[r2SCAN+rVV10] polar orthorhombic (space group No. 29) Hf0.5Zr0.5O2 co-substituted with Gd (6.25% of cation sites) and Ge (3.12% of cation sites) plus compensating O-site vacancies (1.56% of O sites), stress-free, one quasi-random Zr15Hf14Gd2GeO63 cell, single domain, axis 1 the long one and 3 along the polarization as counted from fluorite (remark: not checked against measurements; functionals disagree widely): piezoelectric coefficient e33 = -1.15 C/m2